Crystal; Symmetry; Method; Result; measured
NF3; P63; r2SCAN+rVV10; "mass density 2.05 g cm⁻³; E_coh 2.43 eV atom⁻¹"; -
VO(AsO4); Pnma, #62; r2SCAN+U; "mass density 3.77 g cm⁻³; ΔE vs. competing phases -18 meV atom⁻¹"; -
GeSe; Pnnm; r2SCAN+rVV10; "mass density 5.22 g cm⁻³; ΔE vs. competing phases 37 meV atom⁻¹; E_coh 3.59 eV atom⁻¹; total DOS at the Fermi energy 0.01 per eV per atom"; "GeSe (Pnma): cohesive energy 642 kJ/mol (heats of formation); GeSe (orthorhombic, Pnma): density 5.52 g/cm³"
Sr2TiWN4; P4mm, #99; r2SCAN; "mass density 6.43 g cm⁻³; ΔE vs. competing phases 209 meV atom⁻¹; E_coh 5.54 eV atom⁻¹; total DOS at the Fermi energy 0.44 per eV per atom"; -